compound & space group & method & remark & highest zone-center phonon frequency [cm⁻¹] \\
\hline
PTaO4 & Cmcm & r2SCAN+D3(BJ)-ATM & without LO-TO splitting & 1082 \\
Ti2AlC MAX phase & P63/mmc & PET-OMat-S (machine-learned potential) & without LO-TO splitting & 649 \\